DFT results

[TaF<sub>5</sub>(OH)]− in water, octahedral coordination, spin singlet by B3LYP-D4/C-PCM with 12 explicit outer waters -> d<sub>avg</sub>(Ta–F) 1.951 Å, mean Ta–OH bond distance 1.879 Å, no. of H-bonds donated to outer H₂O 1, number of H-bonds accepted from outer-shell waters 4